First-principles data

Calculations on cubic SrLaAgIn(110) surface in F4̄3m (11.0 Å thick layer) with DFT (r2SCAN) yield an electronic DOS in a window of about ±0.2 eV centered on the Fermi energy of 0.640 states/eV per atom.
With r2SCAN+D3(BJ), we obtain for a neutral vacancy on the potassium sublattice in orthorhombic CsKCdSn in Amm2 (supercell size: 32 atoms) a total magnetization of the cell of 1 μ_B and a largest local magnetic moment (spin contribution) of 0.071 μ_B.
With DFT (LDA), we obtain for a neutral vacancy on the tellurium sublattice (site 1 of 2) in tetragonal Sc₄SbTe₃ in I4/mmm (supercell size: 32 atoms) an electronic DOS in a window of about ±0.4 eV centered on the Fermi energy of 0.702 states/eV per atom.
Calculations on KHgTlTe in F-43m with DFT (r2SCAN) yield an effective mass of electrons of 0.34 m_0.